At the r2SCAN level, orthorhombic AgAu₂Zn₃ in Cmmm, no. 65 shows a mean imaginary dielectric constant ε₂ due to interband transitions at wavelengths of 800 to 2500 nm of 22.
At the r2SCAN level, monoclinic AlLa₂Sn₂ in C2/m, no. 12 shows a mean imaginary dielectric constant ε₂ due to interband transitions at wavelengths of 800 to 2500 nm of 27.
At the r2SCAN level, orthorhombic C₂GaV₅ in Immm, no. 71 shows a mean imaginary dielectric constant ε₂ due to interband transitions at wavelengths of 800 to 2500 nm of 45.
According to r2SCAN, orthorhombic AuNiSn₄Sr₂ in Amm2, no. 38 has a mean imaginary dielectric constant ε₂ due to interband transitions at wavelengths of 800 to 2500 nm of 22.